First-principles data

Within PBE0-D3(BJ)//ωB97X-D3(BJ), gaseous Mn(OH) (name: hydroxomanganese) (remark: the quintet is spin-contaminated, so the true gap may differ much) is found to have an electronic energy at spin multiplicity 5 referenced to multiplicity 7 of 0.57 eV.

Within ωB97M-V//ωB97X-D3(BJ), gaseous MnBr (name: manganese monobromide) (remark: the quintet is spin-contaminated, so the true gap may differ much) is found to have an electronic energy at spin multiplicity 5 referenced to multiplicity 7 of 0.22 eV.